Computed values

L12 LuAl₃ / r2SCAN / G-modulus 75.7 GPa / Young's modulus 177 GPa / Poisson ratio (ν) 0.17 / ρ_calc 5.91 g/cm³ / incompressibility K 88.5 GPa / universal anisotropy factor AU 0.00
CsEuZnSe₃ (Cmcm) / r²SCAN+rVV10 / first-neighbor distance r(Zn–Se) 2.43 Å / first-neighbor distance r(Eu–Se) 2.92 Å / first-neighbor distance r(Cs–Se) 3.60 Å